Simulation summary

HSE06 gives orthorhombic Fe₅Cd (space group Cmmm) a magnetic moment of 2.45 μB/atom.

mBJ gives monoclinic NaAgMnTe₂ (space group Cm) a magnetic moment of 0.00 μB/atom.

HISS gives Mn3Sn (space group P63/mmc) a magnetic moment of 2.80 μB/atom.

r2SCAN predicts that trigonal TaTi₂O₆ (space group P-31m) (P-31m configuration, 33% heteroatomic pairs) has a magnetic moment of 0.11 μB/atom.

mTASK predicts that rhombohedral CdCr₂GeO₆ (space group R3) (constrained to the CdCr₂SnO₆ lattice) has a magnetic moment of 0.60 μB/atom.

r2SCAN gives Co2B (space group I4/mcm) (-1.2% biaxial strain in the (001) plane) a magnetic moment of 0.87 μB/atom. As measured, unstrained Co2B (I4/mcm) has a saturation moment per atom of 0.507 μB (printed per 3d atom).

r2SCAN predicts that trigonal Co₂AuCu₂In (space group P3m1) (external pressure of 4 GPa) has a magnetic moment of 0.46 μB/atom.

TM predicts that hexagonal CoNi₅ (space group P-62m) (under biaxial strain of +1% in the (0001) plane) has a magnetic moment of 0.85 μB/atom.

HSE06 gives tetragonal Fe₃SnCd₂ (space group P4/mmm) (constrained to the Fe₃GaCd₂ lattice) a magnetic moment of 1.37 μB/atom.

r2SCAN gives KCrF2Cl2 (space group P4/mmm) (on the lattice of KTiF2Cl2) a magnetic moment of 0.50 μB/atom.

PBEsol+SOC predicts that BiFeO3 (space group R3c) (remark: not the ground state) has a magnetic moment of 0.63 μB/atom. Measurements on BiFeO3 (perovskite) find a saturation moment per atom of 0.01 μB (in a saturating field, 5 K, weak ferromagnetism of canted antiferromagnet, epitaxial film, SQUID magnetometry).

LDA gives monoclinic Ca₄FeNi₂C₅ (space group C2/m) (under biaxial strain of +3% in the (001) plane) (remark: not the ground state) a magnetic moment of 0.16 μB/atom.